First-principles data

Ta4Mo [#139], (1 0 1) surface plane, 9.5-Å-thick slab; HSE; calculated band gap: 0.00 eV
Sc6Al2O [#225]; r²SCAN; unit-cell parameter a: 8.829 Å
Ti2Se3 [#11], (0 1 0) surface plane, 3.5-Å-thick slab; DFT-LDA; calculated band gap: 0.00 eV
SrMgIn2Al [I-4m2], neutral Sr-on-In antisite, 25-atom cell, from the pure elements; HSE (remark: doubtful: it includes the strain energy of another functional's geometry); E_form: 2.53 eV